First-principles data

Task: estimate the r²SCAN result for tetragonal GeLi2O8V2 (P-4).
Answer: ΔHf -2.30 eV per atom

Task: estimate the PBE0 result for triclinic Mg2O8Ti3 (P-1).
Answer: calculated E_gap 5.35 eV

Q: What does r2SCAN+U give for tetragonal CoO4V (P43)?
A: The shear modulus μ is 87 GPa and the Young's modulus is 225 GPa.

Task: estimate the HSE06 result for trigonal LuMg6NaS8 (P-3m1).
Answer: calculated direct band gap 4.07 eV, density 2.76 g/cm3 and energy relative to the most stable decomposition products 33 meV atom⁻¹

Task: estimate the HSE06 result for cubic AlBBe (F-43m).
Answer: minimum direct CB1–CB2 splitting near the CBM (HSE06, up to 5 eV) 1.19 eV

Task: estimate the r²SCAN result for orthorhombic MgSb2Se4 (Pnma).
Answer: density 5.16 g/cm3, energy relative to the most stable decomposition products 17 meV atom⁻¹ and cohesion energy 3.03 eV per atom

Q: What does r2SCAN+rVV10 give for triclinic ordered SiTe0.5S0.5 (P1)?
A: The bulk modulus B0 is 25 GPa.

Q: What does r2SCAN+rVV10 give for ZnIn3As3Te (R3m)?
A: The net spin moment is 0.00 μB per atom.

Task: estimate the r²SCAN result for Fe3W3C-type OV3Zr3.
Answer: density 6.58 g/cm3, energy relative to the most stable decomposition products 7 meV atom⁻¹, cohesion energy 5.71 eV per atom and N(EF) 0.70 per eV per atom

Q: What does r2SCAN+rVV10 give for orthorhombic AgAu3Rb3 (Cmcm)?
A: The mean atomic volume is 30.9 A^3/atom.

Q: What does rev-vdW-DF2 give for trigonal Mg2Sb2Te5 (P-3m1)?
A: The calculated E_gap is 0.25 eV.

Q: What does r²SCAN give for CsHg2AlSe4 (P3121)?
A: The ΔHf is -0.81 eV per atom.

Q: What does r2SCAN+rVV10 give for Ge4S5 (P-3m1)?
A: The shear modulus μ is 19 GPa and the Young's modulus is 47 GPa.

Q: What does r²SCAN give for cubic O8W2Zr (P213)?
A: The density is 4.99 g/cm3, the energy relative to the most stable decomposition products is 47 meV atom⁻¹ and the cohesion energy is 6.69 eV per atom.
Measurements on it find a density of 5210 kg/m³, or 5.21 g/cm³ (cubic).

Q: What does r²SCAN give for Ba2Ru3O9 (I23)?
A: The ΔHf is -1.81 eV per atom.

Q: What does perturbation theory (r2SCAN) give for triclinic Si2Te3 (P1) (temperature: 900, bands: hse06, carriers: electrons, doping: 19)?
A: The ε∞ (AMSET input) is 7.1.

Task: estimate the r²SCAN result for the (11-21) hexagonal GeOsSc surface (P-62m).
Answer: surface energy per unit area 1.90 J/m2

Task: estimate the Boltzmann equation in PET-MAD, on a structure that the potential relaxed and DFT didn't result for hexagonal Br3In (P6322) (temperature: 300).
Answer: orientationally averaged κph at T = 300 K from the BTE with MLIP force constants 0.66 W/m-K, MLIP-BTE lattice thermal conductivity κL in the best-conducting direction at 300 K 0.70 W/m-K, Boltzmann-transport lattice thermal conductivity κl along the poorest-conducting direction at 300 K from a machine-learned force field 0.64 W/m-K, MLIP-based Boltzmann-transport lattice thermal conductivity anisotropy (highest/lowest direction) at 300 K 1.10, orientation-averaged phonon thermal conductivity at 300 K excluding phonon-isotope scattering (BTE with MLIP force constants) 0.66 W/m-K and mean relative phonon linewidth at 300 K (BTE, machine-learning potential) 4.28 %

Task: estimate the isotropic Eliashberg theory in r2SCAN result for K3Sr2P (R-3m) (spin-orbit: if heavy).
Answer: isotropic Eliashberg Tc (r2SCAN, SOC-corrected where applicable) 0.0 K

Q: What does r2SCAN with independent particles and HSE06's gap, at long wavelengths give for trigonal Bi2MgO9PbTi2 (P3c1) (gap: HSE06, wavelength: 450, thickness: 500)?
A: The long-wavelength refractive index (IPA) is 2.38 and the independent-particle birefringence Δn in the long-wavelength limit is 0.104.

Task: estimate the r²SCAN result for monoclinic O5TiW (P21/c).
Answer: mean atomic volume 11.2 A^3/atom

Q: What does r²SCAN give for the (011) orthorhombic O3W surface (P212121)?
A: The IP is 8.23 eV.

Task: estimate the r2SCAN with the coupling to phonons result for tetragonal MoNb2Se (P4/nmm) (spin-orbit: if heavy).
Answer: γ (r2SCAN, with SOC correction if any) 16.32 mJ/(mol K²)

Q: What does r²SCAN give for cubic CuMg (Pm-3m)?
A: The ratio of the second-largest to the largest principal plasma energy is 1, the integrated solar absorptance A_sol of an optically flat surface is 18 %, the visible light transmittance of a film 10 nm thick is 21 %, the plasmonic quality factor −ε1/ε2 at 800 nm is 1.25, the reflectance at 800 nm is 79 % and the difference in reflectivity between polarization directions at a wavelength of 800 nm is 0 points.